DFT results

r2SCAN+rVV10 run on Bi3AsSe3 (P21/m), (001) surface, ending in Se over BiAs finished: outer atoms move out from slab middle (Se) = 0.02 Å
r2SCAN run on (1 1 0)-oriented ReYbSr₂O₆ surface (Fm3̄m, cubic), 2 O termination above Sr₂YbReO₂ finished: outer atoms move out from slab middle (O) = -0.24 Å